DFT results

At the r²SCAN level, the Hg3SnSe4(100) surface (I-42m) (slab thickness = 12.5 Å) shows an electron affinity (EA) of 4.32 eV.
According to HSE06, the MgS2(110) surface (Pa-3) (slab thickness = 8.6 Å) has an electron affinity (EA) of 3.00 eV.
At the mTASK level, a nanosheet of Sn2ZrS2Se4 (C2/m) (2 layers thick) shows an electron affinity (EA) of 5.14 eV.
According to HISS, the Zn3BeSe4(11-20) surface (R3m) (slab thickness = 9.7 Å) has an electron affinity (EA) of 3.16 eV.
At the HSE06 level, the ThS2(110) surface (Fm-3m) (slab thickness = 11.7 Å) shows an electron affinity (EA) of 2.63 eV.
At the PBEsol level, the BiMgBaF(100) surface (P4/nmm) (slab thickness = 7.0 Å) shows an electron affinity (EA) of 2.83 eV.
At the HSE06 level, the ramsdellite-type TiO2(100) surface (slab thickness = 14.1 Å) shows an electron affinity (EA) of 4.81 eV. When TiO2 (phase not stated) is measured, the electron affinity is 4.1 eV (from conduction band minimum versus vacuum).
According to LDA, a sheet of Ag2HfCl6 (P-31m) (2 layers) has an electron affinity (EA) of 4.73 eV.
According to r2SCAN+rVV10, the AlNaI4(100) surface (I-4) (slab thickness = 17.8 Å) has an electron affinity (EA) of 2.44 eV.
According to HSE06, the SnCaBa(001) surface (Pnma) (slab thickness = 9.6 Å) has an electron affinity (EA) of 1.92 eV.
According to HSE06, the MgBaH4(110) surface (Cmcm) (slab thickness = 3.9 Å) has an electron affinity (EA) of 1.37 eV.
At the LDA level, the (100) surface of MnGe4Se5 (I4) (8.7 Å film) shows an electron affinity (EA) of 4.16 eV.
At the r²SCAN level, the HgBa2AsSb(010) surface (P21/m) (slab thickness = 7.1 Å) shows an electron affinity (EA) of 3.01 eV.
According to r²SCAN, the Ga2CdGeO6(001) surface (C2/c) (slab thickness = 5.2 Å) has an electron affinity (EA) of 4.85 eV.
At the vdW-DF-cx level, the ZnCdS2(110) surface (I-42d) (slab thickness = 7.9 Å) shows an electron affinity (EA) of 3.73 eV.
According to r²SCAN, the PbSr4S5(110) surface (I4/m) (slab thickness = 13.3 Å) has an electron affinity (EA) of 1.30 eV.